NiPt5Ge3 [Amm2] by PBEsol (remark: without LO-TO splitting) -> ω_max(Γ) 267 cm-1
Ga3CoLa3Ge2(10-10) [P-62m], 18.6 Å thick by HSE06 -> theoretical band gap Eg 0.00 eV
beta-trigermanium tetranitride [P6_3/m], substitutional Te impurity at the Ge site, sublattice concentration 1/12 by r²SCAN+SOC (remark: doubtful: it includes the strain energy of another functional's geometry) -> substitution energy 5.20 eV
Y4LaAs5(100) [C2/m], 11.9 Å thick by r2SCAN -> theoretical direct gap Eg,dir 0.453 eV